CsAsS2 in No. 14 | DFT-HSE06 | calculated smallest valence-to-conduction band separation at the same k-point 2.80 eV
Li7MgN3 in R-3m | DFT-HSE06 | calculated smallest valence-to-conduction band separation at the same k-point 3.65 eV
AgSiBS4 in No. 82 | DFT-HSE06 | calculated smallest valence-to-conduction band separation at the same k-point 3.56 eV
KSrNbO4 in No. 2 | DFT-HSE06 | calculated smallest valence-to-conduction band separation at the same k-point 5.93 eV
AgI in P42/ncm | DFT-HSE06 | calculated smallest valence-to-conduction band separation at the same k-point 3.11 eV [experiment: AgI (wurtzite, P63mc): band gap = 2.8 eV (300 K)]
CsBiScF7 in No. 63 | DFT-HSE06 | calculated smallest valence-to-conduction band separation at the same k-point 6.61 eV | calculated E_g (with SOC) 5.44 eV | crystallographic density D_x 4.97 g/cm^3 | energy relative to competing phases 15 meV atom⁻¹
Yb2YF7 in No. 15 | r2SCANh | calculated smallest valence-to-conduction band separation at the same k-point 1.93 eV | crystallographic density D_x 7.53 g/cm^3 | energy relative to competing phases 21 meV atom⁻¹
BiIrSe in No. 29 | DFT-HSE06 | calculated smallest valence-to-conduction band separation at the same k-point 1.45 eV
RbBa2F5 in No. 160 | DFT-HSE06 | calculated smallest valence-to-conduction band separation at the same k-point 7.97 eV | crystallographic density D_x 4.42 g/cm^3 | energy relative to competing phases 51 meV atom⁻¹
MgNi2(BO3)2 in P2/m | r2SCAN+U | calculated smallest valence-to-conduction band separation at the same k-point 3.82 eV
Cs4LaTaP4 in No. 23 | DFT-HSE06 | calculated smallest valence-to-conduction band separation at the same k-point 1.29 eV
InF in No. 70 | DFT-HSE06 | calculated smallest valence-to-conduction band separation at the same k-point 1.49 eV
KAuF6 in No. 148 | DFT-HSE06 | calculated smallest valence-to-conduction band separation at the same k-point 4.46 eV
(NO2)VF6 in Cmmm | r2SCAN+rVV10 | calculated smallest valence-to-conduction band separation at the same k-point 3.55 eV
Mg3TeO6 in No. 146 | DFT-HSE06 | calculated smallest valence-to-conduction band separation at the same k-point 5.15 eV
ordered Na3Ta0.5Nb0.5Se4 in No. 6 | DFT-HSE06 | calculated smallest valence-to-conduction band separation at the same k-point 3.12 eV | crystallographic density D_x 3.32 g/cm^3 | energy relative to competing phases 9 meV atom⁻¹
Ca2MgSi2O7 in C2/c | DFT-HSE06 | calculated smallest valence-to-conduction band separation at the same k-point 6.03 eV | crystallographic density D_x 2.88 g/cm^3 | energy relative to competing phases 74 meV atom⁻¹ [experiment: Ca2MgSi2O7 (åkermanite, P-421m): density = 2.944 g/cm³ (298 K)]
AcN in No. 62 | DFT-HSE06 | calculated smallest valence-to-conduction band separation at the same k-point 0.83 eV
scheelite-type NaIO4 in No. 88 | DFT-r2SCAN | calculated smallest valence-to-conduction band separation at the same k-point 2.69 eV
β-HfMo2O8 in C2/c | r2SCANh | calculated smallest valence-to-conduction band separation at the same k-point 4.28 eV | calculated E_g (with SOC) 4.20 eV | crystallographic density D_x 5.86 g/cm^3 | energy relative to competing phases -9 meV atom⁻¹
TlBiSnS4 in No. 51 | DFT-HSE06 | calculated smallest valence-to-conduction band separation at the same k-point 1.60 eV
NaAgC2 in No. 123 | HSEsol | calculated smallest valence-to-conduction band separation at the same k-point 2.60 eV | crystallographic density D_x 3.51 g/cm^3 | energy relative to competing phases 494 meV atom⁻¹
Cu3Mn2O3F3 in P1 | DFT-r2SCAN | calculated smallest valence-to-conduction band separation at the same k-point 0.81 eV
Pb2RuI6 in No. 14 | DFT-HSE06 | calculated smallest valence-to-conduction band separation at the same k-point 2.21 eV